Computed values

With rev-vdW-DF2//r2SCAN+rVV10, we obtain for the reaction O-[C4H11Si]* + MoO2Cl2 → O-MoOCl2(O[C4H11Si])* at a full inhibitor layer of butylsilane (bound by SiH3(nBu) + H* → SiC4H11* + H2; 2.7 per nm²) on a-Al₂O₃ with a surface OH coverage of 7.2 per nm² (1.11 nm² cell) (remark: not checked against measurements; from a constrained structure, not a true saddle; one patch of a glass that a learned potential made; the slab has a lower form) a ΔE‡ relative to the separated reactants of 0.21 eV and a barrier height measured from the adsorbed state of 0.83 eV.

With optB88-vdW//r2SCAN+rVV10, we obtain for the reaction O-[C3H9Si]* + NiCp2 → O-Ni(C5H5)* + [C3H9Si]C5H5 (NiCp2 = bis(cyclopentadienyl)nickel) at a full inhibitor layer of (dimethylamino)trimethylsilane (bound by SiMe3(NMe2) + H* → SiC3H9* + C2H7N; 0.7 per nm²) on methylated amorphous SiO2 (a model of SiOCH), with 2.8 Si-CH3 and 1.4 OH per nm² (1.45 nm² cell) (remark: not checked against measurements; an unconfirmed saddle; its electronic state is in doubt; one patch of a glass that a learned potential made; the slab may have a lower form) a ΔE‡ relative to the separated reactants of 2.00 eV and a barrier height measured from the adsorbed state of 2.77 eV.

Calculations on the reaction [C2H6N]* + Hf(MeCp)2Me2 → Me* + [C2H6N]Hf(MeCp)2Me (Hf(MeCp)2Me2 = dimethylbis(methylcyclopentadienyl)hafnium) at a full inhibitor layer of bis(dimethylamino)dimethylsilane (bound by SiMe2(NMe2)2 → SiC4H12N* + C2H6N*; 1.3 per nm²) on clean W(110) (1.48 nm² cell) with r2SCAN+rVV10 (remark: not checked against measurements; from a constrained structure, not a true saddle) yield a ΔE‡ relative to the separated reactants of 2.18 eV and a barrier height measured from the adsorbed state of 2.88 eV.

With rev-vdW-DF2//r2SCAN+rVV10, we obtain for the reaction [C3H3N2]* + Ru(tmm)(CO)3 → [C3H3N2]Ru(tmm)(CO)2* + CO (Ru(tmm)(CO)3 = tricarbonyl(trimethylenemethane)ruthenium) at a full inhibitor layer of imidazole (bound by imidazole → C3H3N2* + ½ H2; 6.1 per nm²), less one molecule per cell, on clean Cu(111) (1.48 nm² cell) (remark: not checked against measurements; a higher saddle may lie on the way; a spectator ligand has slipped on or left its metal; an unconfirmed saddle) a ΔE‡ relative to the separated reactants of 1.93 eV and a barrier height measured from the adsorbed state of 2.40 eV.